Crystal & Symmetry & System & Method & Remark & Highest zone-center phonon [cm⁻¹] \\
\hline
B$_{7}$P$_{2}$N$_{3}$Sb$_{2}$ & R3m, No. 160 & - & PET-MAD-S 1.6 (machine-learned potential) & without LO-TO splitting & 1197 \\
Y$_{3}$PdAg$_{2}$ & P4/mmm, No. 123 & same cell size and shape as Y$_{3}$PdZn$_{2}$ & HSE06 & without LO-TO splitting & 165 \\
Ga$_{7}$N$_{2}$P$_{2}$As$_{3}$ & R3m, No. 160 & +1.5% (0001) biaxial strain & r2SCAN & without LO-TO splitting & 594 \\
Ca$_{3}$W$_{2}$N$_{6}$ & I4/mmm, No. 139 & - & r2SCAN & without LO-TO splitting & 941 \\
InAl$_{3}$P$_{3}$Bi & P3m1, No. 156 & under 1.5 GPa pressure & GFN1-xTB (tight binding) & without LO-TO splitting & 379 \\
Nb2TiSiC4 & P3m1 & - & r2SCAN & without LO-TO splitting & 733 \\
CaInSiH & P3m1, No. 156 & - & LDA & without LO-TO splitting & 1226 \\
BaAu$_{2}$Al$_{3}$ & P6/mmm, No. 191 & - & PET-OMAD-S (machine-learned potential) & without LO-TO splitting & 291 \\
tetragonal SrHfO3 & I4/mcm & +4.5% biaxial strain in the (100) plane, other dimensions held & r2SCAN & without LO-TO splitting & 745 \\
SrMgPd$_{2}$Ga & I-4m2, No. 119 & - & PBEsol & without LO-TO splitting & 267 \\
In$_{5}$Al$_{2}$P$_{4}$As$_{3}$ & R3m, No. 160 & - & HSE06 & without LO-TO splitting & 440 \\
Hf3Si2 & P4/mbm & +0.5% biaxial strain in the (001) plane & PET-OMat-S (machine-learned potential) & without LO-TO splitting & 396 \\
BaMgPt2Si & I-4m2 & - & PET-MAD-S 1.6 (machine-learned potential) & without LO-TO splitting & 293 \\
OsGa & Pm-3m, No. 221 & - & HSE06 & without LO-TO splitting & 209 \\
SrMg$_{4}$Sc & F-43m, No. 216 & [110] axis strained uniaxially by +1.6% & PET-OMat-S (machine-learned potential) & without LO-TO splitting & 304 \\
Hf$_{2}$NbV$_{5}$S$_{12}$ & P1, No. 1 & (001) biaxial strain, ε$_{∥}$ = +3.6%, ε$_{⊥}$ = 0 & HSE06 & without LO-TO splitting & 416 \\
Ba$_{4}$PoTe$_{3}$ & Pm-3m, No. 221 & - & r2SCAN+D3(BJ) & without LO-TO splitting & 102 \\
Ti$_{2}$NbSi$_{3}$ & P-6m2, No. 187 & - & MACE-MPA-0 (machine-learned potential) & without LO-TO splitting & 282 \\
Cd$_{3}$S$_{2}$Se & C2/c, No. 15 & - & PBEsol & without LO-TO splitting & 256 \\
HgCdTe2 & P3m1 & - & rVV10 & without LO-TO splitting & 146 \\
YCl & R-3m, No. 166 & - & PET-OMAD-S (machine-learned potential) & without LO-TO splitting & 265 \\
Hf$_{3}$Ru$_{2}$Pt & P4/mmm, No. 123 & - & r2SCAN & without LO-TO splitting & 192 \\
Y$_{2}$CuZnAs$_{2}$O$_{2}$ & P-4m2, No. 115 & (110) biaxial strain, ε$_{∥}$ = +2.4%, ε$_{⊥}$ = 0 & r2SCAN & without LO-TO splitting & 527 \\
TaNi$_{6}$In & P-6m2, No. 187 & - & PET-OMat-S (machine-learned potential) & without LO-TO splitting & 269 \\